DFT results

## adsorbate-free m-ZrO₂(1̄11), reaction Zr* + 4 HCOOH(g) → Zr vacancy holding 4 H + Zr(HCOO)4(g) at a top Zr atom (originally bonded to 6 O), in-plane supercell area: 1.33 nm2
ωB97M-V//r2SCAN+rVV10 results
remark: r2SCAN+rVV10 missed its lab check on which materials etch
overall reaction energy per removed atom: -1.59 eV

## ScF3(100) at its fivefold site, reaction Sc* + 3 F* + HI(g) → Sc vacancy + ScF2I(g) + HF(g) at a top Sc atom (originally bonded to 5 F), 1.62 nm² cell
r2SCAN+rVV10 results
remark: this method missed its lab check on which materials etch; the vacancy's form may be peculiar to r2SCAN+rVV10
overall reaction energy per removed atom: 5.57 eV

## β-ZrF₄(100) carrying one extra ZrF₄ formula unit, reaction Zr* + 4 F* + Al(CH3)3(g) → ZrF3(CH3)(g) + AlF(CH3)2(g) at the added Zr atom (originally bonded to 6 F), in-plane supercell area: 1.54 nm2
rev-vdW-DF2//r2SCAN+rVV10 results
remark: r2SCAN+rVV10 missed its lab check on which materials etch
overall reaction energy per removed atom: 1.57 eV

## amorphous HfO₂ with 6.7×10¹⁴ F atoms/cm², reaction Hf* + 4 F* + Hacac(g) → Hf vacancy + HfF3(acac)(g) + HF(g) at a top Hf atom (originally bonded to 5 F and 1 O), in-plane supercell area: 1.19 nm2
RPBE//r2SCAN+rVV10 results
remark: r2SCAN+rVV10 missed its lab check on which materials etch; one patch of a glass that a learned potential made; the surface is metastable, as it has a lower form
overall reaction energy per removed atom: 1.57 eV

## α-AlF3(01-12) at its fivefold site, reaction Al* + 3 F* + HCOOH(g) → Al vacancy + AlF2(HCOO)(g) + HF(g) at a top Al atom (originally bonded to 5 F), 1.92 nm² cell
RPBE//r2SCAN+rVV10 results
remark: r2SCAN+rVV10 missed its lab check on which materials etch
overall reaction energy per removed atom: 3.07 eV

## InF3(01-12), reaction In* + 3 F* + 2 PMe3(g) → In vacancy + InF3(PMe3)2(g) at a top In atom (originally bonded to 6 F), 1.17 nm² cell
ωB97M-V//r2SCAN+rVV10 results
remark: not checked against measurements
overall reaction energy per removed atom: 2.24 eV

## HfF₄ (bulk) (space group C2/c), etch reaction HfF4(s) + 4 C2H6(g) → Hf(C2H5)4(g) + 4 HF(g)
HSE06-D3(BJ)//r2SCAN+rVV10 results
remark: only r2SCAN+rVV10 has a lab check's verdict
overall reaction energy per removed atom: 12.06 eV

## CoCl2(10-14) with one added CoCl2 unit, reaction Co* + 2 Cl* + CO(g) → CoCl2(CO)(g) at the added Co atom (originally bonded to 4 Cl), 1.49 nm² cell
RPBE//r2SCAN+rVV10 results
remark: not checked against measurements; another spin state is close in energy; its electronic state is in doubt
overall reaction energy per removed atom: -0.48 eV

## bare β-Ga2O3(010), reaction Ga* + 3 Htfac(g) → Ga vacancy holding 3 H + Ga(tfac)3(g) (tfac = trifluoroacetylacetonate) at a top Ga atom (originally bonded to 3 O), 1.37 nm² cell
rev-vdW-DF2//r2SCAN+rVV10 results
remark: r2SCAN+rVV10 missed its lab check on which materials etch; the surface is metastable, as it has a lower form
overall reaction energy per removed atom: -3.62 eV

## pristine bixbyite In₂O₃(111) surface, reaction In* + 3 HCl(g) + 2 pyridine(g) → In vacancy holding 3 H + InCl3(py)2(g) (py = pyridine) at a top In atom (originally bonded to 5 O), in-plane supercell area: 1.78 nm2
r2SCAN+rVV10 results
remark: not checked against measurements
overall reaction energy per removed atom: -3.70 eV

## ZnF₂(110) with a single extra ZnF₂ formula unit, reaction Zn* + 2 F* + SiCl4(g) → ZnFCl(g) + SiFCl3(g) at the added Zn atom (originally bonded to 5 F), in-plane supercell area: 1.65 nm2
ωB97M-V//r2SCAN+rVV10 results
remark: r2SCAN+rVV10 missed its lab check on which materials etch
overall reaction energy per removed atom: 1.19 eV

## Al₂O₃ (bulk) (space group R-3c), etch reaction 1/2 Al2O3(s) + 3 HCl(g) + PMe3(g) → AlCl3(PMe3)(g) + 1.5 H2O(g)
r2SCAN+rVV10 results
overall reaction energy per removed atom: -0.14 eV

## LaCl₃(101̄0) surface, reaction La* + 3 Cl* + 2 iPrOH(g) → La vacancy + LaCl(OiPr)2(g) + 2 HCl(g) at a top La atom (originally bonded to 8 Cl), in-plane supercell area: 1.96 nm2
r2SCAN+rVV10 results
remark: this method missed its lab check on which materials etch
overall reaction energy per removed atom: 5.95 eV

## amorphous HfF₄, reaction Hf* + 4 F* + pyridine(g) → Hf vacancy + HfF4(py)(g) (py = pyridine) at a top Hf atom (originally bonded to 6 F), in-plane supercell area: 1.39 nm2
r2SCAN+rVV10 results
remark: not checked against measurements; one site of one small amorphous model
overall reaction energy per removed atom: 1.80 eV

## bulk MgCl2 (space group R-3m), etch reaction MgCl2(s) + 2 pyridine(g) → MgCl2(py)2(g) (py = pyridine)
RPBE//r2SCAN+rVV10 results
remark: only r2SCAN+rVV10 has a lab check's verdict
overall reaction energy per removed atom: -0.41 eV

## bulk LaF3 (space group P-3c1), etch reaction LaF3(s) + 2 HBr(g) → LaFBr2(g) + 2 HF(g)
rev-vdW-DF2//r2SCAN+rVV10 results
remark: only r2SCAN+rVV10 has a lab check's verdict
overall reaction energy per removed atom: 4.02 eV

## GaF₃ (bulk) (space group R-3c), etch reaction GaF3(s) + 2 Hhfac(g) → GaF(hfac)2(g) + 2 HF(g)
ωB97M-V//r2SCAN+rVV10 results
remark: only r2SCAN+rVV10 has a lab check's verdict
overall reaction energy per removed atom: 1.68 eV

## SnF₄ (bulk) (space group I4/mmm), etch reaction SnF4(s) + TMEDA(g) → SnF4(TMEDA)(g) (TMEDA = tetramethylethylenediamine)
r2SCAN+rVV10 results
overall reaction energy per removed atom: -0.58 eV

## SrF₂(111) surface, reaction Sr* + 2 F* + Zn(C2H5)2(g) → Sr vacancy + SrF(C2H5)(g) + ZnF(C2H5)(g) at a top Sr atom (originally bonded to 7 F), in-plane supercell area: 1.29 nm2
rev-vdW-DF2//r2SCAN+rVV10 results
remark: r2SCAN+rVV10 missed its lab check on which materials etch
overall reaction energy per removed atom: 7.79 eV

## fluorinated monoclinic ZrO₂(1̄11) surface at a F coverage of 18.0 nm⁻², reaction Zr* + 4 F* + pyridine(g) → Zr vacancy + ZrF4(py)(g) (py = pyridine) at a top Zr atom (originally bonded to already come out onto the surface, 6.4 Å from its site, and has 6 F), rebuilt surface structure, A_cell = 1.33 nm²
r2SCAN+rVV10 results
remark: not checked against measurements; the surface has many rebuilt forms, and lower ones may exist; the surface is metastable, as it has a lower form
overall reaction energy per removed atom: 1.40 eV

## bare wurtzite ZnO(10-10), reaction Zn* + 2 HCl(g) + 2 CH3CN(g) → Zn vacancy holding 2 H + ZnCl2(CH3CN)2(g) at a top Zn atom (originally bonded to 3 O), 1.34 nm² cell
RPBE//r2SCAN+rVV10 results
remark: not checked against measurements
overall reaction energy per removed atom: -2.17 eV

## bulk MgF2 (space group P42/mnm), etch reaction MgF2(s) + NH3(g) → MgF2(NH3)(g)
RPBE//r2SCAN+rVV10 results
remark: only r2SCAN+rVV10 has a lab check's verdict
overall reaction energy per removed atom: 2.00 eV

## bulk Y2O3 (space group Ia-3), etch reaction 1/2 Y2O3(s) + 3 HCl(g) + PMe3(g) → YCl3(PMe3)(g) + 1.5 H2O(g)
HSE06-D3(BJ)//r2SCAN+rVV10 results
remark: only r2SCAN+rVV10 has a lab check's verdict
overall reaction energy per removed atom: -0.33 eV

## LiF(100) surface, reaction Li* + F* + 2 PMe3(g) → Li vacancy + LiF(PMe3)2(g) at a top Li atom (originally bonded to 5 F), in-plane supercell area: 1.18 nm2
ωB97M-V//r2SCAN+rVV10 results
remark: not checked against measurements
overall reaction energy per removed atom: 2.75 eV

## YF₃(010) surface, reaction Y* + 3 F* + 2 Sn(acac)2(g) → Y vacancy + YF(acac)2(g) + 2 SnF(acac)(g) at a top Y atom (originally bonded to 8 F), in-plane supercell area: 1.66 nm2
RPBE//r2SCAN+rVV10 results
remark: r2SCAN+rVV10 missed its lab check on which materials etch
overall reaction energy per removed atom: 1.63 eV

## amorphous AlOF, reaction Al* + 3 F* + 2 Si(CH3)3(OCH3)(g) → Al vacancy + AlF(OCH3)2(g) + 2 SiF(CH3)3(g) at a top Al atom (originally bonded to 4 F and 2 O), rebuilt surface structure, A_cell = 1.39 nm²
ωB97M-V//r2SCAN+rVV10 results
remark: r2SCAN+rVV10 missed its lab check on which materials etch; one site of one small amorphous model
overall reaction energy per removed atom: 5.33 eV

## amorphous HfOF₂, reaction Hf* + 4 F* + SiBr4(g) → Hf vacancy + HfF3Br(g) + SiFBr3(g) at a top Hf atom (originally bonded to 6 F), in-plane supercell area: 1.39 nm2
RPBE//r2SCAN+rVV10 results
remark: r2SCAN+rVV10 missed its lab check on which materials etch; one site of one small amorphous model
overall reaction energy per removed atom: 0.52 eV

## CuCl₂ (bulk) (space group C2/m), etch reaction CuCl2(s) + TMEDA(g) → CuCl2(TMEDA)(g) (TMEDA = tetramethylethylenediamine)
r2SCAN+rVV10 results
overall reaction energy per removed atom: -0.01 eV

## NiCl2(10-14), reaction Ni* + 2 Cl* + CH4(g) → Ni vacancy + NiCl(CH3)(g) + HCl(g) at a top Ni atom (originally bonded to 5 Cl), 1.44 nm² cell
ωB97M-V//r2SCAN+rVV10 results
remark: r2SCAN+rVV10 missed its lab check on which materials etch
overall reaction energy per removed atom: 5.25 eV

## anatase TiO₂(101) fluorinated to 10.3 F per nm², reaction Ti* + 4 F* + 4 CH4(g) → Ti vacancy + Ti(CH3)4(g) + 4 HF(g) at a top Ti atom (originally bonded to 4 O and 2 F), in-plane supercell area: 1.16 nm2
HSE06-D3(BJ)//r2SCAN+rVV10 results
remark: r2SCAN+rVV10 missed its lab check on which materials etch
overall reaction energy per removed atom: 12.46 eV